CuHg₂BS₄ [I4̄], (100) facet, d_slab = 5.4 Å by DFT-r2SCAN => specific surface energy 0.5 J/m²